When the gas-phase ion-pair formation e⁻ + MoCl2(NCMe) → MoCl2⁻ + MeCN⁺ + e⁻ (NCMe: acetonitrile) is calculated with PBE0-D3(BJ)//ωB97X-D3(BJ) (remark: not checked against measurements), the 0 K thermochemical limit for the reaction is 11.20 eV.
When the electron-impact fragmentation of PtO(OH) gas into the positive ion PtO⁺ and the negative ion OH⁻ is calculated with CCSD(T)//ωB97X-D3(BJ) (remark: not checked against measurements; some of this molecule's thresholds have a large triples correction; spin-contaminated), the 0 K thermochemical limit for the reaction is 11.62 eV.
When antipolar orthorhombic (Pbca) ZrO2 with Si on 6.25% of the cation sites (clamped to the polar phase's (001) plane at -3% biaxial strain, in its own lowest orientation, one quasi-random Zr30Si2O64 cell) is calculated with GGA-PBEsol (remark: not checked against measurements), the shortest cell edge in the pseudocubic setting is 4.887 Å, the intermediate axis length of the pseudocubic unit cell is 5.131 Å and the long-axis lattice parameter of the pseudocubic cell is 5.236 Å.
We ran r2SCAN on r2SCAN+rVV10 geometries on the 180° domain wall on (10-10) in wurtzite Ga0.750In0.250N (the zigzag inversion boundary IDB*, one random arrangement of 216 sites) (remark: not checked against measurements) and found that its domain wall energy density is 272 mJ/m² and its mean DW migration barrier, planar wall, per step is 514 mJ/m².
We ran PBE0-D3(BJ)/SMD//B3LYP-D4 on the wet-etch step in which aqueous F⁻ breaks the Ge-H bond of the germanium model cluster Ge(GeH$_{3}$)$_{2}$F-H (extra explicit waters: 3, etchant: 1 M, mechanism: associative) (remark: this method missed its lab check; ωB97M-V's barriers for Ge and SiGe are far above those from measured etch rates) and found that its ΔG‡(25 °C, largest rise from reactants or any earlier minimum) is 150.8 kJ mol⁻¹ and its log10 k (Eyring, per bond, k in s⁻¹, 25 °C, 1 M etchant) is -13.6.
We ran rev-vdW-DF2 on the SiF adsorbate layer on the Si termination of HfSi(210) (axis convention b < c < a) (supercell area of 1.07 nm²) (remark: lies above a mixture of thinner and denser layers in rev-vdW-DF2) and found that its work function Φ at 1.9 nm⁻² is 4.66 eV, its layer-averaged Bader charge of the adsorbates at a surface density of 1.9 nm⁻² is -0.42 e, its work function Φ at 5.6 nm⁻² is 5.87 eV and its layer-averaged Bader charge of the adsorbates at a surface density of 5.6 nm⁻² is -0.27 e.
When the gas-phase dissociative electron attachment e⁻ + SiF(OMe)3 → SiF(OMe)2⁻ + OCH3 is calculated with PBE0-D3(BJ)//ωB97X-D3(BJ) (remark: not checked against measurements), the 0 K thermochemical limit for the reaction is 3.45 eV.
We ran ωB97M-V/SMD//B3LYP-D4 with no outer waters on the aqueous conversion of [VO(H3SiO4)(OH)2] (tetrahedral, singlet, ligand bound by 1 O, protonated at O ×3) to [VO2(H3SiO4)(H2O)3] (octahedral, singlet, ligand bound by 1 O, protonated at O ×3) (balanced by liquid water; ligand, in any protonation state: silicate) (remark: not checked against measurements) and found that its standard free energy change ΔG° at 25 °C is 36.4 kJ mol⁻¹.
We ran r²SCAN on Na$_{\mathrm{i}}$ in zircon-type HfO$_{4}$Si and found that its d$_{NN}$(Na–O) at q = +1 is 2.00 Å.
When an O atom (bonded to 1 In, 1 Ga and 1 Zn; 3.34 Å from the defect) at an O vacancy holding two H (charge 0; as two H on metals; the missing O was bonded to 3 In and 1 Zn; nearest metals Zn at 1.9 Å, In at 2.2 Å, In at 2.2 Å, In at 2.3 Å and Zn at 3.0 Å) in amorphous InGaZnO4 is calculated with HSE06 on r2SCAN geometries (remark: such values missed their lab check; a learned potential made the glass), the ¹⁷O NMR quadrupolar coupling parameter C_Q is 5.07 MHz.
We ran RPBE//rev-vdW-DF2 on H$_{2}$(a) → 2 H(a) over Rh(111) predosed with Cl to 7.0 atoms/nm² (supercell area of 1.01 nm²) and found that its activation energy from the adsorbed reactant is 0.43 eV, its reverse activation barrier from the separately adsorbed products is 0.63 eV and its transition-state energy relative to the gas-phase reactant is 0.47 eV.
When a freestanding 0.49-nm-thick (11-20)-oriented thin film of MoP in #187 (number of atomic layers: 3, T: 300 K, transport axis: [1-100]) is calculated with PBEsol on rescaled r2SCAN geometries (remark: not checked against measurements), the width-normalised ballistic conductance for a chemical potential shift of -0.2 eV is 2.44 G₀/nm, the width-normalised ballistic conductance for a chemical potential shift of -0.1 eV is 2.03 G₀/nm, the width-normalised ballistic conductance for a chemical potential shift of +0.1 eV is 2.58 G₀/nm and the width-normalised ballistic conductance for a chemical potential shift of +0.2 eV is 2.16 G₀/nm.